DFT results

r²SCAN on r²SCAN+rVV10 geometries gives a Cl atom (bonded to 3 Ru of the surface) of reacted SiHCl3 (split into Cl2Si (on Ru), H (on Ru) and Cl (on Ru)) on bare (0001)-oriented ruthenium surface (at a coverage of 0.99/nm²) (remark: other products may be lower) a Q_Bader of Cl (ground state) of -0.46 e, a Q_Bader of Cl (final state, incl. core-hole charge) of -0.02 e and a core-hole-induced increase in the adsorbate's Bader electron count (overestimates CT) of 0.62.
r²SCAN on r²SCAN+rVV10 geometries predicts that a Cl atom (bonded to Ta, and to Al of the surface; one of 3 alike) of intact adsorbed TaCl5 on bare α-Al2O3(0001) (coverage 0.73 per nm²) has a Q_Bader of Cl (ground state) of -0.68 e, a Q_Bader of Cl (final state, incl. core-hole charge) of 0.01 e, a core-hole-induced increase in the adsorbate's Bader electron count (overestimates CT) of 0.20 and a highest minus lowest initial-state Cl 2p3/2 core-level shift (CLS) among like atoms of 0.26 eV.
r²SCAN on r²SCAN+rVV10 geometries gives a Cl atom (bonded to Si; one of 2 alike) of intact adsorbed SiH2Cl2 on (111) surface of iridium with 25% of its fcc hollows occupied by oxygen in a 2×2 superstructure (at a coverage of 0.98/nm²) (remark: at best metastable, as a reacted form is lower) a Q_Bader of Cl (ground state) of -0.73 e, a Q_Bader of Cl (final state, incl. core-hole charge) of -0.03 e and a core-hole-induced increase in the adsorbate's Bader electron count (overestimates CT) of 0.42.
r²SCAN on r²SCAN+rVV10 geometries predicts that a Cl atom (bonded to Si, and to Ti of the surface; one of 4 alike) of intact adsorbed SiCl4 on clean TiN(100) slab (at a coverage of 0.86/nm²) (remark: at best metastable, as a reacted form is lower) has a Q_Bader of Cl (ground state) of -0.73 e, a Q_Bader of Cl (final state, incl. core-hole charge) of -0.09 e and a core-hole-induced increase in the adsorbate's Bader electron count (overestimates CT) of 0.76.